Computed values

compound & symmetry & system & theory & result \\
\hline
Ti2NbN3 & I4/mmm & - & PBEsol & V/N 9.7 Å³ per atom \\
CSi3 & P3m1 & (11-20) surface, 10.1 Å film & r2SCAN+rVV10 & density of states within about 0.2 eV of the Fermi energy 0.108 states/eV per atom \\
Cd₅STe₄ & Cm, no. 8 & - & r²SCAN & calculated largest eigenvalue gap in the neighborhood of the Fermi level 0.759 eV; calculated occupied-unoccupied gap 0.759 eV \\
Si₅C₃ & Pm, no. 6 & V(Si)⁰ (site 2 of 5), 32-atom cell, Si-rich & PBEsol & formation enthalpy 3.31 eV \\